With PBEsol, we obtain for w-GaN:Gd with Gd at 33.3% of cation sites ((0001) film, εxx = εyy = -2%, single SQS cell (Ga32Gd16N48), single ferroelectric domain) (remark: not checked against measurements) an elastic constant C11 of 218 GPa, an elastic constant C12 of 121 GPa, an elastic constant C13 of 118 GPa, an elastic constant C33 of 239 GPa and an elastic constant C44 of 42 GPa.
With LDA, we obtain for wurtzite-structure AlN containing 16.7 at.% magnesium and 16.7 at.% titanium relative to total cations ((0001) film, εxx = εyy = +1%, single SQS cell (Al32Mg8Ti8N48), single ferroelectric domain) (remark: not checked against measurements) an elastic constant C11 of 314 GPa, an elastic constant C12 of 137 GPa, an elastic constant C13 of 126 GPa, an elastic constant C33 of 206 GPa and an elastic constant C44 of 103 GPa.